## Ti3Al(0001) on CoCr2O4(111)
r²SCAN+rVV10 results
remark: this method failed a lab check: work of separation
work of separation: 3.99 J/m²

## BaSe(100) on BaTiF6(10-10)
r²SCAN+rVV10 results
work of separation: 0.26 J/m²
shortest distance across: 2.74 Å
interface dipole: -0.16 eV